Crystal	Symmetry	Theory	Remark	ΔH_mix from the P63/mmc end members Be and Zr [meV per atom]
ZrBe	C2/m	PET-OMAD-S (machine-learned potential)	doubtful: the cell and its end members may not have kept one structure	27.61
Zr5Be	R32	PET-OMAD-S (machine-learned potential)	doubtful: the cell and its end members may not have kept one structure	63.93